formula  symmetry  system  theory  ionisation energy [eV]
rhombohedral Al2Ga3As2Sb3(11-20) surface  R3m  6.4 Å thick  DFT (PBE)  4.88
beta-SiC(110) surface  -  12.3 Å film with H-terminated surfaces  rSCAN  5.33